PBE0-D3(BJ)//ωB97X-D3(BJ) gives the polar dissociation of an isolated AsHBr molecule to AsBr⁺ and H⁻ by electron impact (remark: not checked against measurements) a thermochemical reaction threshold ΔE(0 K) of 10.88 eV.
ωB97M-V//ωB97X-D3(BJ) predicts that the reaction MnH(CO)5(g) + e⁻ → MnH(CO)4⁺(g) + CO(g) + 2e⁻ (remark: not checked against measurements; far from the other functionals; a ground state's spin is unsure) has a thermochemical reaction threshold ΔE(0 K) of 9.37 eV.
ωB97M-V//ωB97X-D3(BJ) predicts that the gas-phase ion-pair formation e⁻ + AlBr3(NHMe2) → AlBr3⁻ + HNMe2⁺ + e⁻ (remark: not checked against measurements) has a thermochemical reaction threshold ΔE(0 K) of 8.58 eV.
B2GP-PLYP-D3(BJ)//ωB97X-D3(BJ) gives the dissociative attachment of a free electron to NbBr2 (gas phase, products NbBr⁻ and Br) (remark: not checked against measurements; a ground state's spin is unsure) a thermochemical reaction threshold ΔE(0 K) of 3.40 eV.
PBE0-D3(BJ)//ωB97X-D3(BJ) gives the gas-phase dissociative ionization e⁻ + SnCl3(StBu) → SnCl2(StBu) + Cl⁺ + 2 e⁻ (remark: not checked against measurements) a thermochemical reaction threshold ΔE(0 K) of 16.50 eV.
PBE0-D3(BJ)//ωB97X-D3(BJ) predicts that the dissociative (e,2e) ionization of gas-phase Ru(CO)3(NH3) to CO⁺ and neutral Ru(CO)2(NH3) (remark: not checked against measurements) has a thermochemical reaction threshold ΔE(0 K) of 15.80 eV.
B2GP-PLYP-D3(BJ)//ωB97X-D3(BJ) gives the gas-phase dissociative ionization e⁻ + SiHFBr2 → SiHFBr⁺ + Br + 2 e⁻ (remark: not checked against measurements) a thermochemical reaction threshold ΔE(0 K) of 11.88 eV.
ωB97M-V//ωB97X-D3(BJ) gives the polar dissociation of an isolated SiHF molecule to SiF⁺ and H⁻ by electron impact (remark: not checked against measurements) a thermochemical reaction threshold ΔE(0 K) of 9.58 eV.
r2SCAN-D4//ωB97X-D3(BJ) gives the gas-phase dissociative electron attachment e⁻ + HfCl3(dmp) → HfCl3 + dmp⁻ (dmp: 3-dimethylaminopropyl) (remark: not checked against measurements) a thermochemical reaction threshold ΔE(0 K) of 4.00 eV.
r2SCAN-D4//ωB97X-D3(BJ) predicts that the gas-phase dissociative electron attachment e⁻ + SnMeEt → SnEt + CH3⁻ (remark: not checked against measurements) has a thermochemical reaction threshold ΔE(0 K) of 2.30 eV.
B2GP-PLYP-D3(BJ)//ωB97X-D3(BJ) predicts that the gas-phase dissociative electron attachment e⁻ + HfCpMe3 → HfCpMe2⁻ + CH3 (remark: not checked against measurements) has a thermochemical reaction threshold ΔE(0 K) of 2.98 eV.
CCSD(T)//ωB97X-D3(BJ) gives the gas-phase dissociative ionization e⁻ + GaH(NMe3) → Ga(NMe3) + H⁺ + 2 e⁻ (remark: not checked against measurements) a thermochemical reaction threshold ΔE(0 K) of 16.52 eV.
PBE0-D3(BJ)//ωB97X-D3(BJ) gives the gas-phase dissociative ionization e⁻ + SiF3(OEt) → SiF2(OEt)⁺ + F + 2 e⁻ (remark: not checked against measurements) a thermochemical reaction threshold ΔE(0 K) of 14.57 eV.
ωB97M-V//ωB97X-D3(BJ) gives the LuCl + O⁺ + 2e⁻ channel in the electron ionization of gas-phase LuOCl (remark: not checked against measurements) a thermochemical reaction threshold ΔE(0 K) of 19.20 eV.
r2SCAN-D4//ωB97X-D3(BJ) gives the gas-phase dissociative electron attachment e⁻ + TeCl4 → TeCl3⁻ + Cl (remark: not checked against measurements) a thermochemical reaction threshold ΔE(0 K) of -1.08 eV.
r2SCAN-D4//ωB97X-D3(BJ) predicts that the EI fragmentation of gaseous Ru(NH3) to Ru⁺ (Ru(NH3) + e⁻ → Ru⁺ + NH3 + 2e⁻) (remark: not checked against measurements; a ground state's spin is unsure; an atom's spin-orbit lowering may be too small) has a thermochemical reaction threshold ΔE(0 K) of 7.96 eV.
PBE0-D3(BJ)//ωB97X-D3(BJ) gives the gas-phase ion-pair formation e⁻ + InMe(NH2)2 → In(NH2)2⁺ + CH3⁻ + e⁻ (remark: not checked against measurements) a thermochemical reaction threshold ΔE(0 K) of 9.35 eV.
PBE0-D3(BJ)//ωB97X-D3(BJ) predicts that the dissociative attachment of a free electron to MoHF4 (gas phase, products MoHF3⁻ and F) (remark: not checked against measurements) has a thermochemical reaction threshold ΔE(0 K) of 2.34 eV.
B2GP-PLYP-D3(BJ)//ωB97X-D3(BJ) gives the dissociative (e,2e) ionization of gas-phase SiF(SH) to SH⁺ and neutral SiF (remark: not checked against measurements) a thermochemical reaction threshold ΔE(0 K) of 13.97 eV.
CCSD(T)//ωB97X-D3(BJ) gives the dissociative (e,2e) ionization of gas-phase GaCl(NH3) to NH3⁺ and neutral GaCl (remark: not checked against measurements) a thermochemical reaction threshold ΔE(0 K) of 10.50 eV.
r2SCAN-D4//ωB97X-D3(BJ) predicts that gas-phase dissociative attachment (e + BH(PH3) → PH3 + BH⁻) (remark: not checked against measurements) has a thermochemical reaction threshold ΔE(0 K) of 1.08 eV.
ωB97M-V//ωB97X-D3(BJ) predicts that the gas-phase dissociative electron attachment e⁻ + SiMe3(NCO) → SiMe3 + NCO⁻ (remark: not checked against measurements) has a thermochemical reaction threshold ΔE(0 K) of 1.94 eV.
CCSD(T)//ωB97X-D3(BJ) predicts that the gas-phase dissociative ionization e⁻ + SiCl3(NH2) → SiCl2(NH2)⁺ + Cl + 2 e⁻ (remark: not checked against measurements) has a thermochemical reaction threshold ΔE(0 K) of 11.73 eV.
PBE0-D3(BJ)//ωB97X-D3(BJ) predicts that electron-impact ion-pair formation from gas-phase Mo(C2H4) giving C2H4⁺ + Mo⁻ (remark: not checked against measurements) has a thermochemical reaction threshold ΔE(0 K) of 10.74 eV.
PBE0-D3(BJ)//ωB97X-D3(BJ) predicts that gas-phase negative ion formation via e⁻ + ZrH2F → ZrH2 + F⁻ (remark: not checked against measurements) has a thermochemical reaction threshold ΔE(0 K) of 3.52 eV.
CCSD(T)//ωB97X-D3(BJ) predicts that the gas-phase dissociative electron attachment e⁻ + ReOCl2 → ReOCl⁻ + Cl (remark: not checked against measurements; some of this molecule's thresholds have a large triples correction) has a thermochemical reaction threshold ΔE(0 K) of 2.04 eV.
PBE0-D3(BJ)//ωB97X-D3(BJ) gives the dissociative attachment of a free electron to CoCl(OH) (gas phase, products Co(OH)⁻ and Cl) (remark: not checked against measurements) a thermochemical reaction threshold ΔE(0 K) of 3.32 eV.
ωB97M-V//ωB97X-D3(BJ) predicts that the gas-phase dissociative ionization e⁻ + SnF4(thf) → SnF3(thf) + F⁺ + 2 e⁻ (thf: tetrahydrofuran) (remark: not checked against measurements) has a thermochemical reaction threshold ΔE(0 K) of 22.22 eV.
PBE0-D3(BJ)//ωB97X-D3(BJ) gives the gas-phase dissociative ionization e⁻ + RuCpH → RuCp + H⁺ + 2 e⁻ (remark: not checked against measurements) a thermochemical reaction threshold ΔE(0 K) of 16.71 eV.
CCSD(T)//ωB97X-D3(BJ) predicts that the gas-phase DI channel e⁻ + SiHFBrI → 2e⁻ + SiHFI⁺ + Br (remark: not checked against measurements) has a thermochemical reaction threshold ΔE(0 K) of 11.66 eV.
ωB97M-V//ωB97X-D3(BJ) gives the gas-phase dissociative ionization e⁻ + BH2(OEt) → BH2 + OEt⁺ (rearranged) + 2 e⁻ (remark: not checked against measurements) a thermochemical reaction threshold ΔE(0 K) of 12.27 eV.
CCSD(T)//ωB97X-D3(BJ) gives the gas-phase ion-pair formation e⁻ + AlCpCl → AlCl⁺ + Cp⁻ + e⁻ (remark: not checked against measurements) a thermochemical reaction threshold ΔE(0 K) of 8.98 eV.